Computed values

When CsSnSbBr6 in P312 is calculated with DFT-PBEsol, the c33 is 8.84 GPa, the c44 is 4.68 GPa, the ν_VRH is 0.393, the polycrystalline longitudinal sound velocity is 1.885 km s⁻¹, the transverse sound velocity vt of the polycrystalline aggregate is 0.792 km s⁻¹ and the Debye temperature derived from elastic moduli is 76.68 K.
We ran DFT-r2SCAN on tetragonal Ba3AsClBr2 in P4/mmm (on the lattice of Sr3AsClBr2) and found that its c33 is 138.3 GPa, its c44 is 6.19 GPa and its ν_VRH is 0.347.
When trigonal Sc2CF2 in P-3m1 is calculated with vdW-DF-cx, the c33 is 31.87 GPa, the c44 is 42.53 GPa, the ν_VRH is 0.174, the polycrystalline longitudinal sound velocity is 5.915 km s⁻¹, the transverse sound velocity vt of the polycrystalline aggregate is 3.715 km s⁻¹ and the Debye temperature derived from elastic moduli is 522.3 K.
We ran DFT-r2SCAN on trigonal RhCu2Al3 in P-3m1 and found that its c33 is 321.7 GPa, its c44 is 59.11 GPa, its ν_VRH is 0.310, its polycrystalline longitudinal sound velocity is 6.225 km s⁻¹, its transverse sound velocity vt of the polycrystalline aggregate is 3.269 km s⁻¹ and its Debye temperature derived from elastic moduli is 462.5 K.
When tetragonal Pd4Ag2ZnGa in P4/mmm is calculated with DFT-r2SCAN, the c33 is 175.1 GPa, the c44 is 73.85 GPa, the ν_VRH is 0.344, the polycrystalline longitudinal sound velocity is 4.467 km s⁻¹, the transverse sound velocity vt of the polycrystalline aggregate is 2.179 km s⁻¹ and the Debye temperature derived from elastic moduli is 295.0 K.
We ran DFT-r2SCAN on tetragonal HfZr2In in P4/mmm and found that its c33 is 153.9 GPa, its c44 is 82.48 GPa, its ν_VRH is 0.263, its polycrystalline longitudinal sound velocity is 4.499 km s⁻¹, its transverse sound velocity vt of the polycrystalline aggregate is 2.551 km s⁻¹ and its Debye temperature derived from elastic moduli is 301.4 K.
We ran DFT-HSE06 on tetragonal Rb2SBr4 in I4/mmm and found that its c33 is 17.19 GPa, its c44 is 4.93 GPa, its ν_VRH is 0.261, its polycrystalline longitudinal sound velocity is 2.245 km s⁻¹, its transverse sound velocity vt of the polycrystalline aggregate is 1.276 km s⁻¹ and its Debye temperature derived from elastic moduli is 124.5 K.
When CoNi2Sn3 in P-3m1 is calculated with DFT-r2SCAN, the c33 is 146.8 GPa, the c44 is 23.20 GPa, the ν_VRH is 0.447, the polycrystalline longitudinal sound velocity is 3.970 km s⁻¹, the transverse sound velocity vt of the polycrystalline aggregate is 1.232 km s⁻¹ and the Debye temperature derived from elastic moduli is 167.7 K.
When tetragonal Ca3YPt4 in I4/mmm is calculated with DFT-PBEsol, the c33 is 127.5 GPa, the c44 is 40.65 GPa, the ν_VRH is 0.309, the polycrystalline longitudinal sound velocity is 3.694 km s⁻¹, the transverse sound velocity vt of the polycrystalline aggregate is 1.943 km s⁻¹ and the Debye temperature derived from elastic moduli is 237.1 K.
When tetragonal CuGaCl4 in I-4 is calculated with WC, the c33 is 24.08 GPa, the c44 is 12.16 GPa, the ν_VRH is 0.206, the polycrystalline longitudinal sound velocity is 2.472 km s⁻¹, the transverse sound velocity vt of the polycrystalline aggregate is 1.504 km s⁻¹ and the Debye temperature derived from elastic moduli is 170.8 K.
We ran DFT-PBEsol on tetragonal YPdSb2 in P4/nmm and found that its c33 is 111.9 GPa, its c44 is 36.28 GPa, its highest zone-center phonon frequency of the computed cell is 178.9 cm⁻¹, its ν_VRH is 0.321, its polycrystalline longitudinal sound velocity is 3.842 km s⁻¹ and its transverse sound velocity vt of the polycrystalline aggregate is 1.975 km s⁻¹.
We ran DFT-PBEsol on tetragonal LiAgMoO4 in I-4 and found that its c33 is 62.05 GPa, its c44 is 13.52 GPa, its ν_VRH is 0.384, its polycrystalline longitudinal sound velocity is 3.517 km s⁻¹, its transverse sound velocity vt of the polycrystalline aggregate is 1.527 km s⁻¹ and its Debye temperature derived from elastic moduli is 206.5 K.
When tetragonal Y3Si2C2 in I4/mmm is calculated with DFT-r2SCAN, the c33 is 212.0 GPa, the c44 is 25.32 GPa, the ν_VRH is 0.308, the polycrystalline longitudinal sound velocity is 5.896 km s⁻¹, the transverse sound velocity vt of the polycrystalline aggregate is 3.108 km s⁻¹ and the Debye temperature derived from elastic moduli is 394.8 K.
We ran DFT-r2SCAN on tetragonal Ru5Au in P4/mmm (on the lattice of Pt5Au) and found that its c33 is 197.3 GPa, its c44 is 62.32 GPa, its ν_VRH is 0.264, its polycrystalline longitudinal sound velocity is 4.482 km s⁻¹, its transverse sound velocity vt of the polycrystalline aggregate is 2.538 km s⁻¹ and its Debye temperature derived from elastic moduli is 336.0 K.
We ran DFT (LDA) on tetragonal CsZnBi in P4/nmm and found that its c33 is 31.80 GPa, its c44 is 5.63 GPa, its ν_VRH is 0.287, its polycrystalline longitudinal sound velocity is 2.237 km s⁻¹, its transverse sound velocity vt of the polycrystalline aggregate is 1.222 km s⁻¹ and its Debye temperature derived from elastic moduli is 126.9 K.
When SnSi3O6 in R3 is calculated with r²SCAN+rVV10, the c33 is 50.39 GPa, the c44 is 6.05 GPa and the ν_VRH is 0.293.